Simulation summary

Crystal & Symmetry & Case & Method & Remark & Result & experimental value \\
\hline
zinc aluminum tin oxide ZnAl2SnO6 & P-3m1, No. 164 & - & PBE+D3(BJ) & without LO-TO splitting & top optical phonon 851 cm-1 & - \\
CsFeSe2 & Immm & spins ferromagnetic & WC & - & net moment 0.72 μB/atom & - \\
ReSTe & P-6m2, No. 187 & - & PBE+D3(BJ) & - & energy of formation -0.08 eV/atom & - \\
scandium indium nitride Sc4InN5 & R-3m, No. 166 & +1.5% (0001) biaxial strain, out-of-plane dimension fixed & PBEsol & - & mean in-plane stress, positive in tension 7.371 GPa & - \\
K2PdC2 & P-3m1 & - & r2SCAN & - & volume 23.9 Å³/atom & - \\
KAuSeO6 & P312 & at 12 GPa & PBE & - & volume 12.9 Å³/atom & - \\
Bi2Te3-type diindium tritelluride & - & fixed Sb2Te3 cell & PBE+D3(BJ) & - & elastic constant C33 21.33 GPa; elastic constant C44 7.63 GPa; Poisson's ratio (Hill average) 0.281 & - \\
hafnium cobalt platinum silicide HfCo2PtSi4 & Pm, No. 6 & - & PBE & - & volume 13.9 Å³/atom & - \\
cubic caesium antimonide & - & pressure: 1.5 GPa & PBE & - & hole mass (harmonic mean over directions) 0.565 m_e & - \\
MgHg2SeTe2 & P3m1, No. 156 & shear strain of +1.5% between the [0001] and [11-20] directions & r2SCAN & - & mean distance to the nearest neighbour 2.715 Å; shortest distance from Te to its first shell of neighbours 2.779 Å; longest distance from Te to its first shell of neighbours 2.838 Å & - \\
scandium gallium aluminum nitride ScGaAl2N4 & P-42m, No. 111 & - & revPBE & - & computed smallest direct gap 3.205 eV & - \\
Pb3Sn3STe5 & Pmmm & -0.75% uniaxial strain along [001] & PBE & - & volume 32.8 Å³/atom & - \\
Al2SeS & - & freestanding sheet & LDA & - & mean electron mass 0.52 m_e & - \\
tin tungsten oxide SnWO5 & Pmn2_1, No. 31 & pressure: 9 GPa & PBE0@PBE & - & computed smallest direct gap 3.563 eV & - \\
Ce2TeI2 & - & freestanding sheet & LDA & - & density of states within about 0.2 eV of the Fermi level 3.134 states/eV per atom; spin polarisation near the Fermi level 79.58 %; largest spin moment on one atom 0.886 μB & - \\
cadmium zinc telluride CdZnTe2 & P3m1, No. 156 & - & PET-MAD-S 1.6 (machine-learned potential) & - & lowest optical phonon at the zone centre (negative if imaginary) 32.12 cm⁻¹ & - \\
PdNiGe2 & Pmn21 & -1.2% uniaxial strain along [010] & PBEsol & - & longest distance from Ge to its first shell of neighbours 2.880 Å; mean transverse strain 0.471 % & - \\
NaFeNb2O6 & P4/mmm & at 10 GPa & PBE & - & net moment 0.32 μB/atom & - \\
Ga2AlAsSb2 & P3m1, No. 156 & (0001) biaxial strain, ε = +0.5% & PBEsol & - & lattice constant a 4.256 Å; lattice constant c 10.32 Å; density 4.973 g/cm³; mean distance to the nearest neighbour 2.559 Å; shortest distance from Sb to its first shell of neighbours 2.620 Å; longest distance from Sb to its first shell of neighbours 2.648 Å & - \\
cubic ZrO2 & Fm-3m & at 2.5 GPa & GW (G0W0 from LDA) & - & computed band gap 4.95 eV & ZrO2 (cubic fluorite, Fm-3m) at ambient pressure: band gap = 5.8 eV (indirect) \\
cubic LaAlO3 & Pm-3m & +1% uniaxial strain along [001] & WC & - & energy relative to the unstrained cell 0.933 meV/atom; uniaxial stress, positive in tension 2.812 GPa & - \\
tin cadmium oxide Sn3CdO4 & C2/m, No. 12 & (001) biaxial strain, ε = +2.4% & rev-vdW-DF2 & - & volume 16.9 Å³/atom & - \\
trirutile magnesium ditantalate & - & +1.6% strain along the [001] axis, no transverse cell relaxation & PBEsol & - & mean distance to the nearest neighbour 2.000 Å; shortest distance from Mg to its first shell of neighbours 2.080 Å; longest distance from Mg to its first shell of neighbours 2.136 Å & - \\
silver indium iridium oxide AgInIr4O8 & F-43m, No. 216 & - & SevenNet-0 (machine-learned potential) & - & energy of formation -0.56 eV/atom & - \\